Computed values

bare W(110) versus amorphous HfO2 with 6.7 OH per nm², initial uptake of WCl5 with no inhibitor, precursor at 10 Pa
functional: transition-state theory on rev-vdW-DF2//r2SCAN+rVV10 (no better than guessing on published processes)
remark: this method missed its lab check on sticking probabilities; first steps on ideal surfaces, not a film's selectivity; one patch of a glass that a learned potential made; this approach missed its lab check on selectivity; uptake on HfO2 may be too high; uptake on W(110) may be too high
base-10 logarithm of the uptake rate on W(110) relative to HfO2 at 250 °C: 0.0
base-10 logarithm of the uptake rate on W(110) relative to HfO2 at 400 °C: 0.0
base-10 logarithm of the uptake rate on W(110) relative to HfO2 at 550 °C: 0.0